DFT results

Rb2NaScBr6 [No. 87]; r2SCAN+rVV10; distance to the next valence band: 0.00 eV
ZnSb2O(PO4)2 [P212121]; r2SCAN; distance to the next valence band: 0.00 eV
Rb2CaZn2O4 [C2/m]; r2SCAN; distance to the next valence band: 0.00 eV
Er2Te4O11 [No. 15]; r2SCAN; distance to the next valence band: 0.12 eV
C7H13NO4 [Pc]; r2SCAN+rVV10; distance to the next valence band: 0.00 eV
NaLi2AsS4 [No. 121]; r2SCAN; distance to the next valence band: 0.04 eV
Cs2KAu3Bi2 [No. 166]; r2SCAN+rVV10; distance to the next valence band: 0.13 eV
Sr2SnTe3 [No. 71]; r2SCAN+rVV10; distance to the next valence band: 0.77 eV